Compound; Space group; Case; Method; Result
Pb2SnSi3C6; P1, triclinic; -; SevenNet-l3i5 (machine-learned potential); V/N 14.6 Å^3/atom
orthorhombic tritantalum pentanitride; -; +3% uniaxial strain along [001]; mTASK; calculated direct gap E_g,dir 2.214 eV